Calculated properties

Crystal & Symmetry & Case & Method & Remark & Result \\
\hline
Ag at the coincidence interface of Cu(111) with two sheets of 2H-MoS2 & - & 1.04 nm² of interface per solute atom, surface cell ratio 19:12, relative rotation 6.6°, residual MoS$_2$ strain -0.2% / -0.2% & r2SCAN+rVV10 & not checked against measurements; an idealized interface, with no sites tried inside the MoS2 & ΔE$_{seg}$ (free surface) for a solute moving from a bulk Cu substitutional site onto the Cu fracture surface, negative if bound -0.59 eV \\
non-crystalline In-Zn oxide of metal composition In:Zn = 1:5 & - & Zn atom (bonded to 4 O; 3.76 Å from the defect) at an O vacancy (charge 0; the missing O was bonded to 1 In and 3 Zn; nearest metals Zn at 1.7 Å, Zn at 1.9 Å, Zn at 2.0 Å, In at 2.6 Å and Zn at 3.1 Å) & HSE06 on r2SCAN geometries & such values missed their lab check; a learned potential made the glass; it may ionize in a larger cell & C_Q(⁶⁷Zn) 14.9 MHz \\
Si & Fd-3m & W on Si's site at the 30° Shockley partial, Burgers vector 1/6⟨112⟩, line along ⟨110⟩, glide plane (111), core structure: glide set, with its core atoms paired along the line, one defect per 15.4 Å of line & DFT-r2SCAN & - & W nearest-neighbour distance at the dislocation core (q = 0) 2.39 angstrom; Löwdin charge on W at the dislocation core in charge state 0 0.22 e; distance r from the core center, most stable site, charge state 0 1.5 angstrom; excess Voronoi volume, in the undecorated dislocation core, of the lowest-energy site for defect charge 0 1.1 % \\
the aqueous equilibrium [Au(C2H3N3)(H2O)]⁺ + C2H3N3 ⇌ [Au(C2H3N3)2]⁺ + H2O & - & ligand, in any protonation state: 1,2,4-triazole & r2SCAN-D4/SMD//B3LYP-D4 with no outer waters & the same calculation in ωB97M-V/SMD missed its lab check; the method's mean absolute error on like measurements is 10.1 log units & log10 K$_{assoc}$ at T = 25 °C 8.7 \\